Calculated properties

Ni2Ir2GeSi (P4/mmm, No. 123); MACE-MPA-0 (machine-learned potential); frequency of the lowest Γ-point optical mode (negative values denote imaginary frequencies) 50.36 1/cm
Ti2FeCo9 (P4/mmm, No. 123); PET-OMat-S (machine-learned potential); frequency of the lowest Γ-point optical mode (negative values denote imaginary frequencies) 103.4 1/cm
Hf4MoSi3C8 (P3m1, No. 156); PET-OMat-S (machine-learned potential); frequency of the lowest Γ-point optical mode (negative values denote imaginary frequencies) 15.80 1/cm
Mo2NiAs (P21/m, No. 11); MACE-MPA-0 (machine-learned potential); frequency of the lowest Γ-point optical mode (negative values denote imaginary frequencies) 30.54 1/cm
W3Nb3Pt2 (Pmm2, No. 25); GGA-PBEsol; frequency of the lowest Γ-point optical mode (negative values denote imaginary frequencies) 69.54 1/cm
Cd2PbSiBi4 (I-42m, No. 121); PET-OMat-S (machine-learned potential); frequency of the lowest Γ-point optical mode (negative values denote imaginary frequencies) 19.80 1/cm
ScHf2NbO8 (I-4m2, No. 119); MACE-MPA-0+D3(BJ) (machine-learned potential); frequency of the lowest Γ-point optical mode (negative values denote imaginary frequencies) -106.5 1/cm
SbNiO3 (Pnma, No. 62); PET-OMat-S (machine-learned potential) (remark: not the ground state); frequency of the lowest Γ-point optical mode (negative values denote imaginary frequencies) -411.7 1/cm
InAl5PSb5 (P3m1, No. 156); GGA-PBEsol; frequency of the lowest Γ-point optical mode (negative values denote imaginary frequencies) 26.00 1/cm
V3Hf2Ta3C8 (P2/m, No. 10); MACE-MPA-0 (machine-learned potential); frequency of the lowest Γ-point optical mode (negative values denote imaginary frequencies) 93.59 1/cm
Zr5In (Cmmm); MACE-MPA-0 (machine-learned potential); frequency of the lowest Γ-point optical mode (negative values denote imaginary frequencies) 74.73 1/cm
SrCd2As2 (P-3m1), -0.8% uniaxial strain along [0001]; GGA-PBEsol; frequency of the lowest Γ-point optical mode (negative values denote imaginary frequencies) 62.22 1/cm